When CCH2CH2CCCH2CHC(a) → CCH2CH2CCCHCHC(a) + H(a) on the Ir(111) facet is calculated with r²SCAN+rVV10//rev-vdW-DF2 (remark: not checked against measurements), the ΔEr (each adsorbed species calculated separately) is 0.11 eV.
We ran r²SCAN ΔSCF on r²SCAN+rVV10 geometries on a C atom (bonded to 3 H and O) of intact adsorbed MeOH on monoclinic HfO2(001) after fluorination, with 7.6 F atoms/nm² in bridge sites (at a coverage of 0.95/nm²) (remark: not checked against measurements; one of several forms of this termination; the surface is metastable, as it has a lower form) and found that its C 1s ΔBE vs. C bonded to 3 H and O in MeOH gas is -0.02 eV, its initial-state part of the C 1s shift (relative to C bonded to 3 H and O in gaseous MeOH) is 1.29 eV and its final-state (screening) part of the C 1s shift (relative to C bonded to 3 H and O in gaseous MeOH) is -1.31 eV.
We ran DD-PBE0 on H_i in amorphous InGaZnO4 generated with a cooling rate of 3 K/ps (168-atom model no. 7, EF = E_CBM, chemical potential from ½H2) (remark: a learned potential made the glass; not checked against measurements) and found that its E_f at the most stable site (q = +1) is -0.38 eV, its lowest formation energy over sites at charge -1, considering only hydride configurations at -1 is 0.28 eV and its defect formation energy at the lowest-energy site (q = -1, OH beside two trapped electrons) is -0.24 eV.
When an interstitial rhodium atom in 4H-silicon carbide (ground-state structure at each charge state q) is calculated with hybrid DFT (HSE06) (remark: not checked against measurements), the change in defect formation energy at -1.5% volumetric strain under hydrostatic deformation, charge state -1, Fermi level at the VBM is 372 meV, the change in defect formation energy at +1.5% volumetric strain under hydrostatic deformation, charge state -1, Fermi level at the VBM is -356 meV, the E_form(ε_biax = -2%) − E_form(ε_biax = 0), (001) plane, q = -1, EF = EV is 745 meV, the E_form(ε_biax = +2%) − E_form(ε_biax = 0), (001) plane, q = -1, EF = EV is -958 meV, the E_form(ε = -1%) − E_form(ε = 0), uniaxial σ ∥ [100], q = -1, EF = EV, lowest-energy orientation is 98 meV and the E_form(ε = +1%) − E_form(ε = 0), uniaxial σ ∥ [100], q = -1, EF = EV, lowest-energy orientation is -211 meV.
We ran r²SCAN-D4//ωB97X-D3(BJ) on gaseous V(NH2) (name: amidovanadium) (remark: not checked against measurements) and found that its vertical ionization potential is 6.71 eV, its first adiabatic ionization energy is 6.69 eV, its electron affinity (vertical) is 0.37 eV, its EA_ad is 0.38 eV and its VDE (anion) is 0.40 eV.
We ran transition-state theory on r²SCAN-D4//PBE0-D3(BJ) with Lindemann falloff on the gas-phase reaction vtms → Si(CH2)(CH3)2 + C2H4 (vtms: vinyltrimethylsilane, SiC5H12) (remark: the same calculation in ωB97M-V missed its lab check on main-group rates) and found that its log10 of the first-order rate constant in s⁻¹ at 300 °C under 100 Pa of N2 is -17.1.
When the step in which adsorbed Mo(CH2CHCHCH2) and adsorbed O react to give adsorbed Mo(CH2CHCCH2) and adsorbed OH on Mo(110) is calculated with r²SCAN+rVV10//rev-vdW-DF2 (remark: the same calculation in rev-vdW-DF2 missed its lab check), the ΔE‡ from the separately adsorbed reactants is 1.88 eV.
We ran RPBE on Fe-site Cr impurity at the screw dislocation (b = 1/2⟨111⟩) in iron [Im-3m] (slip vector 1/2⟨111⟩, line sense along ⟨111⟩, one defect per 7.4 Å of dislocation length) (remark: the same calculation in r2SCAN missed its lab check; only the best place tried, as it's hardly bound or is repelled; functionals differ widely in iron) and found that its Eb to the dislocation, positive if attractive is -0.01 eV.
We ran DFT (LDA) on zinc blende AlN with Ca on 8.33% of the cation sites and Ta on 4.17% of the cation sites (stress-free, one quasi-random Al42Ca4Ta2N48 cell) (remark: the same calculation in HSE06 missed its lab check) and found that its calculated band gap Eg (counting any defect levels) is 1.51 eV.
We ran HSE06 ΔSCF on r²SCAN geometries on a mercury-for-aluminum substitution in alpha-alumina (charge -1, atom: O with 3 Al at 1.80 to 1.91 Å, 2.5 Å from the defect) (remark: such values missed their lab check) and found that its O 1s core-electron binding energy shift (ΔCEBE) relative to the pristine lattice is -1.18 eV.
When interstitial C at the interfaces of SiO2 with both polar surfaces of 4H-SiC (0.9 Å into the amorphous SiO2 from interface 1, the Si face, (0001), of 4H-SiC against SiO2, bonded to 1 C + 1 O + 1 Si at charge +2, bonded to 1 C + 2 Si at charge -2) is calculated with HISS (remark: one site in one model; the defect moves or rebonds away from this site; the same calculation in HSE06 missed its lab check), the Fermi level above the 4H-SiC VBM at which charge states +2 and +1 have equal formation energy is 1.16 eV, the Fermi level above the 4H-SiC VBM at which charge states +1 and 0 have equal formation energy is 1.97 eV, the Fermi level above the 4H-SiC VBM at which charge states 0 and -1 have equal formation energy is 2.75 eV and the Fermi level above the 4H-SiC VBM at which charge states -1 and -2 have equal formation energy is 3.62 eV.
When solid Sn(C4H10Se)2Cl4 (C4H10Se has SMILES CC[Se]CC) (molecular crystal, space group P21/c, Z = 2 in the primitive cell) is calculated with rev-vdW-DF2, the ρ is 2.137 g cm⁻³, the length of the unique-axis lattice vector is 11.525 angstrom and the Γ-point frequency of the lowest optical branch is 16 cm⁻¹.